Computed values

AgPdS4 (C2/m) by r2SCAN+rVV10 → NN S–S separation 2.04 Å, Pd–S nearest-neighbor distance 2.36 Å, Ag–S nearest-neighbor distance 2.57 Å
HgNpCl5 (P-1) by r2SCAN+rVV10 → Np–Cl nearest-neighbor distance 2.51 Å, Hg–Cl nearest-neighbor distance 2.52 Å